According to PBEsol barriers and modes in the five-frequency model, tin in copper at 345°C has a log10 impurity diffusivity [cm^2/s] of -16.57.
At the PBEsol barriers and modes in the five-frequency model level, Sb dissolved in Cu at 250°C under −1.5 GPa (remark: positive pressure is hydrostatic tension) shows a log10 impurity diffusivity [cm^2/s] of -19.31.
At the PBEsol barriers and modes in the five-frequency model level, Sb dissolved in Ag at 201°C under +1 GPa (remark: positive pressure is hydrostatic tension) shows a log10 impurity diffusivity [cm^2/s] of -17.70.